1. Tl$_2$TiO$_5$ in Pnma: r²SCAN electronic permittivity by r2SCAN 6.35
2. Rb$_2$SnTe$_5$ in I4/mcm: r²SCAN electronic permittivity by r2SCAN 11.83
3. ordered Bi$_2$Te$_{0.5}$Se$_{2.5}$ in P$\bar{3}$m1: r²SCAN electronic permittivity by r2SCAN 15.08
4. HgZn$_6$O$_7$ in C2: r²SCAN electronic permittivity by r2SCAN 4.86
5. MgCd$_2$O$_3$ in Cmc2$_1$: r²SCAN electronic permittivity by r2SCAN 4.28
6. cubic Mg$_3$N$_2$: r²SCAN electronic permittivity by r2SCAN 4.87
7. Na2BaBi3TcO13 in P-3: r²SCAN electronic permittivity by r2SCAN 3.84
8. CaSn(PO$_4$)$_2$ in C2/m: r²SCAN electronic permittivity by r2SCAN 2.83
9. Sr3LaH9 in Pm-3m: r²SCAN electronic permittivity by r2SCAN 4.20
10. Be2GeSiN4 in I-4: r²SCAN electronic permittivity by r2SCAN 4.59
11. LiBaCdInSe$_4$ in I$\bar{4}$: r²SCAN electronic permittivity by r2SCAN 5.76
12. Si$_7$C$_7$H$_9$ in C2/m: r²SCAN electronic permittivity by r2SCAN 4.16
13. KNa2Cu2AgP2 in P-3m1: r²SCAN electronic permittivity by r2SCAN 9.25
14. Tl$_2$WO$_4$ in P$\bar{3}$m1: r²SCAN electronic permittivity by r2SCAN 3.99
15. ZnTaReON$_3$ in P$\bar{4}$m2: r²SCAN electronic permittivity by r2SCAN 9.91
16. Li$_4$Sr$_4$Ga$_3$AlN$_8$ in Pm: r²SCAN electronic permittivity by r2SCAN 5.40
17. K$_4$Ti$_3$S$_{14}$ in C2/c: r²SCAN electronic permittivity by r2SCAN 5.17
18. InAl$_2$N$_3$ in Cmc2$_1$: r²SCAN electronic permittivity by r2SCAN 5.05
19. AlGeSe in R$\bar{3}$m: r²SCAN electronic permittivity by r2SCAN 7.72
20. BaLuHO2 in Imma: r²SCAN electronic permittivity by r2SCAN 4.21
21. Ba$_2$Sr$_4$Hf$_3$O$_{10}$S$_2$ in Cmce: r²SCAN electronic permittivity by r2SCAN 4.13
22. Zn$_2$As$_2$O$_7$ in P2$_1$/c: r²SCAN electronic permittivity by r2SCAN 3.44
23. LiWAsO$_6$ in P4$_2$nm: r²SCAN electronic permittivity by r2SCAN 4.99
24. Sb$_3$AtI$_9$Br$_5$Cl$_{18}$ in P1: r²SCAN electronic permittivity by r2SCAN 4.67